We ran DFT (PBE) on the SnSi(100) surface [Pmma] (hydrogen-terminated film, 8.4 Å thick) and found that its CBM depth below vacuum is 3.52 eV.

When a (100) slab of RbC₂N₃ (t ≈ 9 Å, outermost N atoms replaced with P) is calculated with PBE0@PBE, the CBM depth below vacuum is 1.53 eV.

We ran HSEsol on the Sc₄InN₅(110) surface [C2/m] (d_slab = 12.1 Å) and found that its CBM depth below vacuum is 2.73 eV.

When the SrCaTi₂O₆(100) surface [I4̄2m] (d_slab = 10.8 Å) is calculated with DFT (PBEsol), the CBM depth below vacuum is 3.69 eV.

When the SnGe(101̄0) surface [P6₃mc] (hydrogen-terminated film, 7.4 Å thick) is calculated with rev-vdW-DF2, the CBM depth below vacuum is 4.14 eV.

We ran HSE06 hybrid DFT on an ultrathin sheet of BiSbSeTe₂ [R3m] (layer count 2) (remark: doubtful) and found that its CBM depth below vacuum is 4.07 eV.

When the (010) surface of TiSiO4 [Pmc21] (15.3 Å film) is calculated with WC, the CBM depth below vacuum is 3.38 eV.

We ran DFT (PBE) on a (112̄0)-oriented surface of lanthanum yttrium oxide (LaYO₃) [P3m1] (d_slab = 7.6 Å) and found that its CBM depth below vacuum is 1.36 eV.

We ran DFT-LDA on an ultrathin sheet of indium monotelluride (InTe) [R3m] (layer count 2) (remark: doubtful) and found that its CBM depth below vacuum is 4.14 eV.

We ran HSE06@PBE on an ultrathin sheet of HfZr₃S₈ [P3̄m1] (1 layer thick) and found that its CBM depth below vacuum is 4.87 eV.

We ran DFT (PBEsol) on the cristobalite-like germanium diselenide(110) surface [I4̄2d] (d_slab = 10.2 Å) and found that its CBM depth below vacuum is 4.69 eV.

We ran DFT (PBE) on the CdZn₃S₄(112̄0) surface [P3m1] (d_slab = 3.9 Å) and found that its CBM depth below vacuum is 3.51 eV.

When the beta-gallium nitride(110) surface (d_slab = 4.8 Å) is calculated with vdW-DF-cx, the CBM depth below vacuum is 4.51 eV. When GaN (wurtzite, P63mc) is measured, the electron affinity is 4.1 eV (298 K).

When the (010) surface of BaAg2TiSe4 [I222] (7.5 Å film) is calculated with DFT (PBEsol), the CBM depth below vacuum is 4.34 eV.

We ran DFT (PBE) on a (100) film of Mg3H2Cl4 (about 7 Å thick (on the ordered crystal's own axes)) and found that its CBM depth below vacuum is 2.90 eV.

When the Pb₅S₃Se₂(010) surface [Immm] (d_slab = 9.2 Å) is calculated with PW91, the CBM depth below vacuum is 3.56 eV.

When the rocksalt lithium chloride(110) surface [Fm3̄m] (d_slab = 3.6 Å) is calculated with DFT (PBE), the CBM depth below vacuum is 1.79 eV.

When an ultrathin sheet of Cd₃Br₄Cl₂ [P1̄] (layer count 2) is calculated with rev-vdW-DF2, the CBM depth below vacuum is 4.45 eV.

We ran HSE06@PBE on a neutral vacancy on the O sublattice in a sheet of lithium hydroxide (LiOH) (24-atom supercell) (remark: doubtful) and found that its CBM depth below vacuum is 1.39 eV.

We ran PBEsol+D3(BJ) on an ultrathin sheet of As₂Sb₂SeTeS₄ (remark: doubtful) and found that its CBM depth below vacuum is 4.71 eV.

We ran LAK on an ultrathin sheet of cadmium chloride (CdCl₂) and found that its CBM depth below vacuum is 3.59 eV.

We ran RPBE+D3 on a (110)-oriented surface of magnesium oxide (MgO) (d_slab = 13.4 Å) and found that its CBM depth below vacuum is 2.33 eV. When MgO (Fm-3m) is measured, the electron affinity is 1 eV.

We ran r2SCAN meta-GGA on the NaAlSi(100) surface [P4/nmm] (d_slab = 12.3 Å) and found that its CBM depth below vacuum is 3.27 eV.

We ran HSE06@PBE on the (100) surface of Al3As2Sb [Imm2] (6.2 Å film) and found that its CBM depth below vacuum is 4.85 eV.

When the (010) surface of GaAl2Sb3 [Imm2] (6.5 Å film) is calculated with HSE06 hybrid DFT, the CBM depth below vacuum is 4.79 eV.

We ran DFT (PBEsol) on a (010)-oriented surface of HZO (HfZrO₄) [Pmmn] (d_slab = 5.4 Å) and found that its CBM depth below vacuum is 2.33 eV.

When the YIn₂GaN₄(010) surface [Cm] (d_slab = 7.1 Å) is calculated with DFT (PBE), the CBM depth below vacuum is 3.60 eV.

When a (0001) film of Al2O3 (about 11 Å thick, with Sc for the outermost Al) is calculated with DFT (PBE), the CBM depth below vacuum is 1.14 eV.

When the delafossite LaCuO₂(112̄0) surface (d_slab = 9.6 Å) is calculated with HSE06 hybrid DFT, the CBM depth below vacuum is 1.25 eV.

We ran HSE06@PBE on the (110) surface of LiBO2 [I-42d] (6.0 Å film) and found that its CBM depth below vacuum is 0.86 eV.

We ran DFT (PBE) on the (010) surface of AlBN2 [Cm] (8.2 Å film) and found that its CBM depth below vacuum is 2.74 eV.

We ran DFT (PBEsol) on the ScIn₃C₃(112̄0) surface [P6̄m2] (d_slab = 5.7 Å) and found that its CBM depth below vacuum is 4.24 eV.